Computed values

SrZn5 (space group P6/mmm), cell and coordinates from the r²SCAN meta-GGA by r²SCAN + SOC => product of bulk resistivity and electron mean free path for current along a, with constant mean free path 13.3 ×10⁻¹⁶ Ω m², ρλ along the c axis at constant λ 10.9 ×10⁻¹⁶ Ω m², resistivity times electron mean free path (same λ for all states, from the directional mean of the conductivity) 12.4 ×10⁻¹⁶ Ω m²
the gas-phase silylation TiI4 + SiH2Cl2 → Ti(SiHCl2)I3 + HI by PBE0-D3(BJ)//ωB97X-D3(BJ) (remark: not checked against measurements) => heat of reaction ΔH at 298 K 144.8 kJ mol⁻¹
gaseous ReH3, name: rhenium trihydride by ωB97M-V//ωB97X-D3(BJ) (remark: not checked against measurements; the ion may have a lower form) => vertical photodetachment energy of the anion 1.50 eV
amorphous SiO2 with 4.1 OH per nm², C atom (in C2H4O; bonded to 3 H and C) of reacted MeCHO (inserted into a surface Si-O bond), coverage 0.69 per nm² by HSE06 ΔSCF on r²SCAN+rVV10 geometries (remark: its lab check passed, but had no case like this; one small patch, and a learned potential made the glass; the surface is metastable, as it has a lower form; other products may be lower) => C 1s core-electron binding energy (CEBE) from the adsorbate-free substrate's vacuum level on a scale anchored to one measured line 290.49 eV